First-principles data

YSbSe3 (P2_1/m) | HSE06 | calculated min. direct gap 1.75 eV
MgGe(BO3)2 (R-3) | HSE06 | calculated min. direct gap 6.71 eV | calculated E_g^SOC 6.55 eV
CsPrHgSe3 (Cmcm) | HSE06 (remark: 4f levels left out) | calculated min. direct gap 2.26 eV | calculated E_g^SOC 2.14 eV
PbEr2I2 (R-3m) | HSE06+D3 (remark: 4f levels left out) | calculated min. direct gap 0.92 eV
indium tellurate (P4_2/mnm) | HSE06 | calculated min. direct gap 2.45 eV | calculated E_g^SOC 2.46 eV
SnSb4Te7 (P-3m1) | HSE06 | calculated min. direct gap 0.26 eV | calculated E_g^SOC 0.14 eV
GeAs2Se4 (Cm) | HSE06 | calculated min. direct gap 0.74 eV | calculated E_g^SOC 0.70 eV
magnesium zirconate (R-3) | HSE06 | calculated min. direct gap 6.34 eV | mass density 4.70 g/cm^3 | formation energy with respect to competing phases 65 meV/atom